DFT results

Q: What does r2SCAN with HSE06 band edges give for the In<sub>Se</sub> defect in chalcopyrite CuInSe<sub>2</sub>?
A: The transition level ε(1+/0) measured from the VBM is 0.75 eV and the transition level ε(1+/0) measured down from the CBM is 0.01 eV.

Q: What does r2SCAN+rVV10 with HSE06 band edges give for the Zn<sub>Mg</sub> defect in zincblende MgTe?
A: The transition level ε(1+/0) measured from the VBM is 0.06 eV and the transition level ε(1+/0) measured down from the CBM is 3.27 eV.

Task: estimate the r2SCAN+rVV10 with HSE06 band edges result for the V<sub>Te</sub> defect in I7 Nb3 Te1 in P3m1.
Answer: transition level ε(1+/0) measured from the VBM 0.36 eV, transition level ε(1+/0) measured down from the CBM 0.81 eV, transition level ε(0/1−) measured from the VBM 1.07 eV and transition level ε(0/1−) measured down from the CBM 0.09 eV

Q: What does HSE give for the P<sub>Ge</sub> defect in Ge3 Si13 in P1 (site 1a at 0 0 0) (remark: further charges may be stable)?
A: The transition level ε(1+/0) measured from the VBM is 1.08 eV and the transition level ε(1+/0) measured down from the CBM is 0.03 eV.